Computed values

Compound	Space group	System	Method	Remark	Result
NbO2	C2, monoclinic	-	r2SCAN	-	mean on site force constant (Nb) 450 N/m; mean on site force constant (O) 201 N/m
ordered InAs0.25P0.75	Amm2, orthorhombic	positive charge carriers (holes)	r2SCAN+SOC	The undoped crystal's own electrons and holes change the coefficient by 10 μV/K or more up to 10¹⁸ per cm³ at 900 K, and the second set's often at heavier doping and lower temperature too. Those values hang on the gap, and on giving electrons and holes the same relaxation time. r2SCAN usually makes a gap too narrow. HSE06 gives these bands a gap of 1.06 eV	highest power factor over relaxation time (300 K) 11 ×10¹⁰ W/(m K² s); highest power factor over relaxation time (600 K) 34 ×10¹⁰ W/(m K² s); highest power factor over relaxation time (900 K) 60 ×10¹⁰ W/(m K² s)
BaIr2O6	P-31m, trigonal	-	r2SCAN	-	vibrational free energy (50 K) 64 meV/atom; vibrational free energy (100 K) 61 meV/atom; vibrational free energy (200 K) 49 meV/atom; vibrational free energy (298 K) 29 meV/atom; vibrational free energy (600 K) -67 meV/atom; vibrational free energy (1000 K) -250 meV/atom
CdIn4P4Se	R3m, rhombohedral	-	HSE06+SOC	-	undoped Seebeck coefficient with scattering by density of states (900 K) -683 μV/K